{"formula": "reaction H2* → 2 H* on Ru(0001) precovered with 1.9 PhEt per nm²", "case": "1.59 nm² cell, PhEt: ethylbenzene", "xc": "harmonic transition-state theory on RPBE//rev-vdW-DF2", "remark": "an adsorbed state may be short-lived", "lg(k_fwd/s⁻¹) at 200 °C": 10.6, "lg(k_fwd/s⁻¹) at 300 °C": 11.0, "lg(k_fwd/s⁻¹) at 400 °C": 11.3}
{"formula": "H loss from CH3CH* to give CH2CH* and H* on Si-terminated C49-TiSi2(021) (a axis shortest, b axis longest)", "xc": "harmonic transition-state theory on rev-vdW-DF2", "remark": "this method missed its lab check on barriers", "lg(k_fwd/s⁻¹) at 200 °C": 7.6, "lg(k_fwd/s⁻¹) at 300 °C": 8.4, "lg(k_fwd/s⁻¹) at 400 °C": 9.0, "log10 kb (s⁻¹ per site, unit coverages) at 300 °C": 6.5}
{"formula": "reaction AlH(N(CH3)2)2* → Al(N(CH3)2)2* + H* on Al-terminated Al3Ta(110)", "xc": "harmonic transition-state theory on RPBE//rev-vdW-DF2", "remark": "no saddle was found on the path", "lg(k_fwd/s⁻¹) at 200 °C": 6.7, "lg(k_fwd/s⁻¹) at 300 °C": 8.1, "lg(k_fwd/s⁻¹) at 400 °C": 9.0, "log10 of the reactive sticking probability at 300 °C": 0.0}
{"formula": "dissociation of Ta(N(CH3)2)(NH2)* into Ta(NH2)* and N(CH3)2* on N-terminated ε-TaN(10-11)", "xc": "harmonic transition-state theory on RPBE//rev-vdW-DF2", "lg(k_fwd/s⁻¹) at 200 °C": 1.6, "lg(k_fwd/s⁻¹) at 300 °C": 3.6, "lg(k_fwd/s⁻¹) at 400 °C": 5.0, "log10 kb (s⁻¹ per site, unit coverages) at 300 °C": 4.3}
{"formula": "reaction Mo(CH2CHCH2)Cp(CO)2* + H* → Mo(CH2CHCH2)(CO)2* + CpH* on Mo(321)", "xc": "harmonic transition-state theory on optB88-vdW//rev-vdW-DF2", "remark": "the same calculation in rev-vdW-DF2 missed its lab check on barriers; the barrier may be far too high, as the path may not begin at the reactant's lowest pose; only an estimate, as no saddle converged", "200 °C forward rate constant per site at unit coverages, log10(k/s⁻¹)": -16.4, "300 °C forward rate constant per site at unit coverages, log10(k/s⁻¹)": -11.0, "400 °C forward rate constant per site at unit coverages, log10(k/s⁻¹)": -7.2, "log10 kb (s⁻¹ per site, unit coverages) at 300 °C": -14.8}
{"formula": "decomposition of surface-bound CH3OH to surface-bound CH2OH and hydrogen adatom on Rh(211)", "xc": "harmonic transition-state theory on rev-vdW-DF2", "remark": "this method missed its lab check on barriers", "lg(k_fwd/s⁻¹) at 200 °C": 8.4, "lg(k_fwd/s⁻¹) at 300 °C": 8.9, "lg(k_fwd/s⁻¹) at 400 °C": 9.3, "log10 kb (s⁻¹ per site, unit coverages) at 300 °C": 5.7, "log10 of the reactive sticking probability at 300 °C": -0.4}
{"formula": "Al(C2H5)3Cl* → Al(C2H5)2Cl* + C2H5* on Al-terminated θ-CuAl2(001)", "xc": "harmonic transition-state theory on r²SCAN+rVV10//rev-vdW-DF2", "remark": "the same calculation in rev-vdW-DF2 missed its lab check on barriers", "lg(k_fwd/s⁻¹) at 200 °C": 7.9, "lg(k_fwd/s⁻¹) at 300 °C": 8.7, "lg(k_fwd/s⁻¹) at 400 °C": 9.2, "log10 kb (s⁻¹ per site, unit coverages) at 300 °C": 3.5}
{"formula": "CH2N(ads) → HCN(ads) + H(ads) on tetragonal MoSi2(110) (Mo/Si termination)", "xc": "harmonic transition-state theory on r²SCAN+rVV10//rev-vdW-DF2", "remark": "the same calculation in rev-vdW-DF2 missed its lab check on barriers", "lg(k_fwd/s⁻¹) at 200 °C": 3.2, "lg(k_fwd/s⁻¹) at 300 °C": 4.9, "lg(k_fwd/s⁻¹) at 400 °C": 6.1, "log10 kb (s⁻¹ per site, unit coverages) at 300 °C": 6.2}